Simulation summary

When Cl on O's site next to Ta on Zr's site in monoclinic ZrO2 (P21/c) (charge +1, spin 1/2, on the O site with 3 Zr at a mean 2.09 Å, about C1 symmetry, nucleus: Zr with 7 O at 2.05 to 2.26 Å, 3.49 Å from the atom with the most spin) is calculated with r2SCAN on HSE06 geometries (remark: hardly checked against measurements for such a metal; the isotropic part is numerically unsure by about 3 MHz; the isotropic part lacks core polarization; in a test radical the isotropic part was over 25% off the all-electron value), the ⁹¹Zr Fermi contact term A_iso is -5.47 MHz.